Simulation summary

LAK run on Lu2S (space group P4/nmm) finished: formation energy = -1.4 eV/atom
LDA run on Zn2SiO4 (space group I-42m) finished: formation energy = -2.4 eV/atom [lab value: Zn2SiO4 (R-3): formation enthalpy = -1636.7 kJ/mol (298 K)]
PET-OMAD-S (machine-learned potential) run on Ag2AlBTe2Se2 (space group C2) finished: formation energy = -0.2 eV/atom
PBEsol run on KNaH4N2 (space group Pm, no. 6) finished: formation energy = -0.4 eV/atom
PBEsol run on Cd3ZnS3Te (space group Pm) finished: formation energy = -0.6 eV/atom
r2SCAN run on YNiAg (space group Cmcm, no. 63) finished: formation energy = -0.3 eV/atom
r²SCAN+SOC run on CdHg2ZnTe4 (space group P3m1, no. 156) finished: formation energy = -0.4 eV/atom
vdW-DF run on Pt6Zn2N (space group P4/mmm) (remark: doubtful: it includes the strain energy of another functional's geometry) finished: formation energy = 0.0 eV/atom
r2SCAN run on Na2ThSnS4 (space group P2/m, no. 10) finished: formation energy = -1.5 eV/atom
PET-MAD-S 1.6 (machine-learned potential) run on HfAuIn (space group P4/nmm, no. 129) finished: formation energy = -0.3 eV/atom
rVV10 run on InGaS3 (space group P21/m) finished: formation energy = -0.7 eV/atom
SevenNet-0 (machine-learned potential) run on HfTa2VC3 (space group R3m, no. 160) finished: formation energy = -0.6 eV/atom